- CsGaSbH in P3m1: PET-OMat-S (machine-learned potential) bulk modulus K 23 GPa
- Be2MgCdSe4 in I-4: PET-OMat-S (machine-learned potential) bulk modulus K 57 GPa
- Sc2HfZrTi4Sb4 in Amm2: PET-OMat-S (machine-learned potential) bulk modulus K 103 GPa
- Ag2GaInO4 in P-3m1: PET-MAD-S 1.6 (machine-learned potential) bulk modulus K 134 GPa
- MgInGaTe4 in I-4: PET-OMat-S (machine-learned potential) bulk modulus K 22 GPa
- CuAl2AsSe2 in I-4m2: PET-OMat-S (machine-learned potential) bulk modulus K 65 GPa
- Sc4P3N in Pm-3m: HSE06 hybrid DFT bulk modulus K 115 GPa
- ZrTa2W in P4/mmm: DFT (PBEsol) bulk modulus K 175 GPa
- InGaSSe in Cm: rev-vdW-DF2 bulk modulus K 30 GPa
- KAlSe2 in R-3m: BEEF-vdW bulk modulus K 43 GPa
- Pt2Cu5Ag in I4/mmm: EAM (force field) bulk modulus K 137 GPa
- GaBP2 in P-4m2: WC bulk modulus K 118 GPa
- Fr2Rb3KH6 in Cm: PET-MAD-S 1.6 (machine-learned potential) bulk modulus K 13 GPa
- Ca4ZnHg3As4 in P1: DFT (PBEsol) bulk modulus K 53 GPa
- MgSc3Ir2 in P4/mmm: HSE06 hybrid DFT bulk modulus K 90 GPa
- strontium metavanadate in C2/m: DFT (PBEsol) bulk modulus K 31 GPa
- PbCdSe2 in P3m1: rVV10 bulk modulus K 35 GPa
- Rb2GeF4Br2 in I4/mmm: PET-MAD-S 1.6+D3(BJ) (machine-learned potential) bulk modulus K 20 GPa
- Na3LiSr2O4 in Cm: SevenNet-0 (machine-learned potential) bulk modulus K 56 GPa
- PbSn2ZnSe2S2 in Cm: DFT (PBEsol) bulk modulus K 35 GPa
- V6Ge2P in P-62m: DFT (PBEsol) bulk modulus K 197 GPa
- LaGaOS2 in Pca21: SevenNet-l3i5 (machine-learned potential) bulk modulus K 59 GPa
- RbK3AuICl2 in Pm: DFT (PBEsol) bulk modulus K 15 GPa
- RhSi2 in Fm-3m: PET-OMAD-S (machine-learned potential) bulk modulus K 165 GPa